Simulation summary

Calculations on RbScTe2 (space group R-3m) with the study of doping limits (r²SCAN+rVV10, against HSE06's band edges) yield a p-type doping limit above the valence-band top of -0.83 eV and a n-type doping limit below the conduction-band bottom of -0.63 eV.

With the study of doping limits (r²SCAN+rVV10, against HSE06's band edges), we obtain for KNbSe2 (space group P6_3/mmc) a p-type doping limit above the valence-band top of -2.09 eV and a n-type doping limit below the conduction-band bottom of 1.51 eV.

Calculations on Y2Te2S (space group R-3m) with the study of doping limits (r²SCAN+rVV10, against HSE06's band edges) yield a p-type doping limit above the valence-band top of 0.47 eV and a n-type doping limit below the conduction-band bottom of -0.76 eV.

With the study of doping limits (r²SCAN, against HSE06's band edges), we obtain for CsGaSe2-mC64 (space group C2/c) a p-type doping limit above the valence-band top of -0.12 eV and a n-type doping limit below the conduction-band bottom of 0.05 eV.

With the study of doping limits (r²SCAN, against HSE06's band edges), we obtain for TlGa3N4 (space group I-42m) a p-type doping limit above the valence-band top of 0.15 eV and a n-type doping limit below the conduction-band bottom of -1.46 eV.

Calculations on Ga2Ti2Sn2O9 (space group Pbam) with the study of doping limits (r²SCAN, against HSE06's band edges) yield a p-type doping limit above the valence-band top of 1.25 eV, a n-type doping limit below the conduction-band bottom of 0.77 eV and a lower doping limit of 0.77 eV.

Calculations on Al2SbAs (space group Pmn2_1) with the study of doping limits (r²SCAN+rVV10, against HSE06's band edges) yield a p-type doping limit above the valence-band top of -0.75 eV and a n-type doping limit below the conduction-band bottom of -0.03 eV.

With the study of doping limits (r²SCAN+rVV10, against HSE06's band edges), we obtain for Li2ZnSe2 (space group Pmn2_1) a p-type doping limit above the valence-band top of 0.52 eV, a n-type doping limit below the conduction-band bottom of 1.10 eV and a lower doping limit of 0.52 eV.

Calculations on CdIn2GeN4 (space group I-42m) with the study of doping limits (r²SCAN+rVV10, against HSE06's band edges) yield a p-type doping limit above the valence-band top of 2.08 eV and a n-type doping limit below the conduction-band bottom of -1.84 eV.

Calculations on GaSiSe (space group R-3m) with the study of doping limits (r²SCAN+rVV10, against HSE06's band edges) yield a p-type doping limit above the valence-band top of -0.74 eV and a n-type doping limit below the conduction-band bottom of -0.03 eV.

With the study of doping limits (r²SCAN+rVV10, against HSE06's band edges), we obtain for ScAl2AsTe3 (space group P3m1) a p-type doping limit above the valence-band top of -0.62 eV and a n-type doping limit below the conduction-band bottom of 0.50 eV.

Calculations on alpha-quartz GeO2 with the study of doping limits (r²SCAN, against HSE06's band edges) yield a p-type doping limit above the valence-band top of 1.39 eV.

Calculations on Ca3Au2O4 (space group C2/m) with the study of doping limits (r²SCAN, against HSE06's band edges) yield a p-type doping limit above the valence-band top of 0.19 eV and a n-type doping limit below the conduction-band bottom of 1.67 eV.

With the study of doping limits (r²SCAN, against HSE06's band edges), we obtain for NaSiSe2 (space group C2/m) a p-type doping limit above the valence-band top of 0.56 eV, a n-type doping limit below the conduction-band bottom of 0.69 eV and a lower doping limit of 0.56 eV.

With the study of doping limits (r²SCAN, against HSE06's band edges), we obtain for KCuHfSe3 (space group P2_1/m) a p-type doping limit above the valence-band top of -0.84 eV and a n-type doping limit below the conduction-band bottom of 0.00 eV.

Calculations on NaAlSiTeSe2S (space group P1) with the study of doping limits (r²SCAN+rVV10, against HSE06's band edges) yield a p-type doping limit above the valence-band top of 1.09 eV, a n-type doping limit below the conduction-band bottom of 1.10 eV and a lower doping limit of 1.09 eV.

Calculations on Ag2ZnSiO4 (space group Pc) with the study of doping limits (r²SCAN, against HSE06's band edges) yield a p-type doping limit above the valence-band top of 0.85 eV, a n-type doping limit below the conduction-band bottom of 0.15 eV and a lower doping limit of 0.15 eV.

Calculations on InAlSe3 (space group Cc) with the study of doping limits (r²SCAN, against HSE06's band edges) yield a p-type doping limit above the valence-band top of 0.41 eV, a n-type doping limit below the conduction-band bottom of 0.06 eV and a lower doping limit of 0.06 eV.

Calculations on YAgTe2 (space group P-421m) with the study of doping limits (r²SCAN+rVV10, against HSE06's band edges) yield a p-type doping limit above the valence-band top of -0.11 eV, a n-type doping limit below the conduction-band bottom of 0.57 eV and a lower doping limit of -0.11 eV.

With the study of doping limits (r²SCAN, against HSE06's band edges), we obtain for Nb2O5 (space group I-4) a p-type doping limit above the valence-band top of 2.10 eV and a n-type doping limit below the conduction-band bottom of -0.34 eV.

Calculations on ZnIn2SnN4 (space group I-42m) with the study of doping limits (r²SCAN+rVV10, against HSE06's band edges) yield a p-type doping limit above the valence-band top of 1.38 eV and a n-type doping limit below the conduction-band bottom of -1.15 eV.

With the study of doping limits (r²SCAN, against HSE06's band edges), we obtain for MgCd3O4 (space group Pmn2_1) a p-type doping limit above the valence-band top of 0.49 eV and a n-type doping limit below the conduction-band bottom of -2.09 eV.

Calculations on Cs3PS4 (space group Pnma) with the study of doping limits (r²SCAN, against HSE06's band edges) yield a p-type doping limit above the valence-band top of 0.10 eV and a n-type doping limit below the conduction-band bottom of 0.69 eV.

Calculations on MgAl6Si4C9 (space group P2_1/c) with the study of doping limits (r²SCAN, against HSE06's band edges) yield a p-type doping limit above the valence-band top of 0.65 eV, a n-type doping limit below the conduction-band bottom of 1.03 eV and a lower doping limit of 0.65 eV.

With the study of doping limits (r²SCAN, against HSE06's band edges), we obtain for BaSrTiO4 (space group P4/nmm) a p-type doping limit above the valence-band top of 0.98 eV.

Calculations on LiAlSiTe2Se2 (space group C2) with the study of doping limits (r²SCAN+rVV10, against HSE06's band edges) yield a p-type doping limit above the valence-band top of 0.71 eV, a n-type doping limit below the conduction-band bottom of 0.94 eV and a lower doping limit of 0.71 eV.

Calculations on Sr2Ga2Se5 (space group Pbca) with the study of doping limits (r²SCAN+rVV10, against HSE06's band edges) yield a p-type doping limit above the valence-band top of -0.24 eV, a n-type doping limit below the conduction-band bottom of 0.66 eV and a higher doping limit of 0.66 eV.

Calculations on Ba3Ge4S (space group I4/mcm) with the study of doping limits (r²SCAN, against HSE06's band edges) yield a p-type doping limit above the valence-band top of -0.46 eV and a n-type doping limit below the conduction-band bottom of -0.57 eV.

Calculations on SrZrSe3 (space group Pnma) with the study of doping limits (r²SCAN, against HSE06's band edges) yield a p-type doping limit above the valence-band top of 0.29 eV and a n-type doping limit below the conduction-band bottom of -0.31 eV.

With the study of doping limits (r²SCAN+rVV10, against HSE06's band edges), we obtain for AgI (space group P-3m1) a p-type doping limit above the valence-band top of -0.03 eV and a n-type doping limit below the conduction-band bottom of 0.98 eV.

With the study of doping limits (r²SCAN+rVV10, against HSE06's band edges), we obtain for B2SeS (space group P2_1/m) a p-type doping limit above the valence-band top of -1.75 eV and a n-type doping limit below the conduction-band bottom of 0.29 eV.

Calculations on In8As6Te3 (space group Cm) with the study of doping limits (r²SCAN+rVV10, against HSE06's band edges) yield a p-type doping limit above the valence-band top of 0.65 eV and a n-type doping limit below the conduction-band bottom of -0.46 eV.